DFT results

r2SCAN gives hexagonal NiS a ρ_calc of 5.37 g/cc, a signed distance to the hull of all other phases (positive above) of -24 meV/atom and a crystal binding energy relative to isolated atoms of 4.29 eV per atom. Measurements on NiS (P63/mmc) find a density of 5.5 g/cm³ (NiAs type). Measurements on NiS (millerite, R3m) find a cohesive energy of 4.12 eV per atom.
r2SCAN predicts that ordered Zn2Ga0.5Al0.5 (P-6m2) has a ρ_calc of 6.39 g/cc, a signed distance to the hull of all other phases (positive above) of 90 meV/atom, a crystal binding energy relative to isolated atoms of 1.96 eV per atom and a DOS at the Fermi level of 0.35 per eV per atom.
r2SCAN predicts that BeSiP2 (P-4m2) has a ρ_calc of 2.47 g/cc, a signed distance to the hull of all other phases (positive above) of 8 meV/atom and a crystal binding energy relative to isolated atoms of 4.26 eV per atom.
r2SCAN predicts that LiW3O8 (P-1) has a ρ_calc of 8.59 g/cc, a signed distance to the hull of all other phases (positive above) of 92 meV/atom and a crystal binding energy relative to isolated atoms of 6.21 eV per atom.